DFT results

[PBE+D3(BJ)] InGaS2 (R3m), sheet, 4 layers: cleavage energy = 0.31 J/m²